## gaseous ZnEt(nBu), name: butyl(ethyl)zinc
r2SCAN-D4//ωB97X-D3(BJ) results
remark: not checked against measurements
IE_ad: 7.68 eV

## gaseous SiBr, name: bromosilylidyne radical
CCSD(T)//ωB97X-D3(BJ) results
IE_ad: 7.27 eV

## gaseous IF7, name: iodine heptafluoride
CCSD(T)//ωB97X-D3(BJ) results
remark: not checked against measurements
IE_ad (cation made up of loosely associated fragments): 11.80 eV
electron affinity at the fixed neutral geometry: 3.20 eV
adiabatic electron affinity Eea: 4.31 eV
vertical detachment energy (VDE) of the anion: 5.27 eV

## gaseous CrS3, name: chromium trisulfide
ωB97M-V//ωB97X-D3(BJ) results
remark: not checked against measurements; unsure, as CCSD(T) disagrees; spin-contaminated
adiabatic ionisation energy to the rearranged cation: 7.08 eV